Simulation summary

r2SCAN+rVV10 gives lattice diffusion of O in Ir (remark: the same calculation in r2SCAN missed its lab check) a migration barrier of interstitial O of 2.59 eV.

HSE06 ΔSCF on r2SCAN geometries gives an In atom (with a share of the trapped electrons; neighbours O at 2.11, 2.12, 2.25 and 2.44 Å; nearest metal Ga at 2.67 Å; 4.56 Å from the defect) at interstitial H (charge -1; as a hydroxyl; nearest metals Zn at 2.5 Å, Zn at 2.6 Å, Zn at 2.6 Å, Zn at 2.6 Å and In at 2.7 Å) in amorphous mixed oxide of indium, gallium and zinc in the atomic proportions 1:1:2 (remark: not checked against measurements; a learned potential made the glass; it may ionize in a larger cell; metals trap two of the electrons, and in HSE06 such forms are almost never as stable as charge +1; includes a lasting rearrangement of the glass; without the cell's charged background, about 0.2 eV higher per unit of positive charge) an In 3d XPS binding energy shift vs. the mean over In atoms in the defect-free film of -0.36 eV.